Simulation summary

PBEsol gives B19 TiPt (Pmma) ((001) in-plane biaxial strain of +2%) a lowest optical phonon frequency at Γ (imaginary shown as negative) of 67.35 cm⁻¹.

LDA gives SrNiTeO₆ (P312) a lowest optical phonon frequency at Γ (imaginary shown as negative) of 131.6 cm⁻¹.

r2SCAN gives K₂NiF₂Br₂ (C2/m) a lowest optical phonon frequency at Γ (imaginary shown as negative) of 72.34 cm⁻¹.

r2SCAN predicts that NaLiAl₂Se₄ (I4̄) has a lowest optical phonon frequency at Γ (imaginary shown as negative) of 68.85 cm⁻¹, a direction-averaged optical dielectric constant of 4.391, a n_∞ (orientational average) of 2.096 and a birefringence (n_e − n_o) of 0.023.

PBEsol gives elpasolite Cs₂KScCl₆ (Fm3̄m) a lowest optical phonon frequency at Γ (imaginary shown as negative) of -34.39 cm⁻¹, a direction-averaged optical dielectric constant of 2.826, a n_∞ (orientational average) of 1.681 and a birefringence (n_e − n_o) of 0.000.

PET-MAD-S 1.6 (machine-learned potential) predicts that Ag₅Zn (P6̄m2) has a lowest optical phonon frequency at Γ (imaginary shown as negative) of 36.48 cm⁻¹.

LDA predicts that TiAl (Fd3̄m) (remark: doubtful) has a lowest optical phonon frequency at Γ (imaginary shown as negative) of 169.0 cm⁻¹.

HSE06 predicts that Sc₃Pd₂Ru (P4/mmm) has a lowest optical phonon frequency at Γ (imaginary shown as negative) of 91.03 cm⁻¹.

MACE-MPA-0 (machine-learned potential) predicts that Al₂In₂PAsSb₂ (Cm) (-0.5% axial strain in the [100] direction) has a lowest optical phonon frequency at Γ (imaginary shown as negative) of 41.65 cm⁻¹.

HSE06 predicts that Ti₃Si (I4/mmm) (lattice parameters set to Ti₃Ge values) has a lowest optical phonon frequency at Γ (imaginary shown as negative) of 189.4 cm⁻¹.

r2SCAN predicts that Ba₂IrO₄ (I4/mmm) ((110) in-plane biaxial strain of -0.5%) has a lowest optical phonon frequency at Γ (imaginary shown as negative) of 95.73 cm⁻¹.

PET-MAD-S 1.6 (machine-learned potential) predicts that PtPd₂Cd (P4/mmm) has a lowest optical phonon frequency at Γ (imaginary shown as negative) of 116.8 cm⁻¹.